Calculated properties

| Compound | System | Theory | Remark | Result |
|---|---|---|---|---|
| amorphous WO3 with an OH density of 4.1 nm⁻², as a model of native W oxide | reaction O-[C5H13O2Si]* + Hf(NMe2)4 → O-Hf(NMe2)3* + [C5H13O2Si]NMe2 (Hf(NMe2)4 = tetrakis(dimethylamido)hafnium) at a full inhibitor layer of trimethoxy(propyl)silane (bound by Si(nPr)(OMe)3 + H* → SiC5H13O2* + CH4O; 2.0 per nm²), 10 Pa gas pressure, 1.46 nm² cell | transition-state theory on HSE06-D3(BJ)//r2SCAN+rVV10 | not checked against measurements; from a constrained structure, not a true saddle; its electronic state is in doubt; one patch of a glass that a learned potential made; with estimated vibrations | log10 of the net rate per site in s⁻¹, ignoring competing reactions (150 °C) -31.0; log10 of the net rate per site in s⁻¹, ignoring competing reactions (250 °C) -26.1; log10 of the net rate per site in s⁻¹, ignoring competing reactions (350 °C) -22.8 |
| Cu(111) (clean surface) | reaction [C4H9O3P]H* + Hf(MeCp)2Me(OMe) → [C4H9O3P]Hf(MeCp)2(OMe)* + CH4 (Hf(MeCp)2Me(OMe) = methoxo(methyl)bis(methylcyclopentadienyl)hafnium) at a full inhibitor layer of butylphosphonic acid (bound by BuPO3H2 → PC4H10O3* + ½ H2; 5.4 per nm²), 10 Pa gas pressure, 1.48 nm² cell | transition-state theory on optB88-vdW//r2SCAN+rVV10 | not checked against measurements; from a constrained structure, not a true saddle; the final products' energy is unknown; with estimated vibrations | log10 of the net rate per site in s⁻¹, ignoring competing reactions (150 °C) -52.4; log10 of the net rate per site in s⁻¹, ignoring competing reactions (250 °C) -42.8; log10 of the net rate per site in s⁻¹, ignoring competing reactions (350 °C) -36.3 |
| clean C54-TiSi2(001) | reaction HfI4 → HfI3* + I*, 10 Pa gas pressure, 1.57 nm² cell | transition-state theory on rev-vdW-DF2//r2SCAN+rVV10 | this method missed its lab check on sticking probabilities; other bonds change too; the product can fall back, so it assumes a further step that takes 1 s; the saddle may be that of another motion; the slab has a lower form | log10 of the net rate per site in s⁻¹, ignoring competing reactions (150 °C) -2.4; log10 of the net rate per site in s⁻¹, ignoring competing reactions (250 °C) -1.8; log10 of the net rate per site in s⁻¹, ignoring competing reactions (350 °C) -1.4; log10 of the net rate per site in s⁻¹, ignoring competing reactions (450 °C) -1.1 |
| amorphous Si3N4 with 4.3 NH2 and 4.3 NH per nm² | reaction C3H7Cl2Si* + H* → C3H8 + Cl2Si* at a full inhibitor layer of trichloro(propyl)silane (bound by Si(nPr)Cl3 + H* → SiC3H7Cl2* + HCl; 2.6 per nm²), 1.16 nm² cell | transition-state theory on r2SCAN+rVV10 | this method missed its lab check on layers' densities and losses; its edge-sharing tetrahedra may be unusually reactive; one patch of a glass that a learned potential made; the loss may only thin the layer; the slab has a lower form; with estimated vibrations | log10 of the net rate per site in s⁻¹, ignoring competing reactions (150 °C) -25.4; log10 of the net rate per site in s⁻¹, ignoring competing reactions (250 °C) -18.0; log10 of the net rate per site in s⁻¹, ignoring competing reactions (350 °C) -12.9; log10 of the net rate per site in s⁻¹, ignoring competing reactions (450 °C) -9.3 |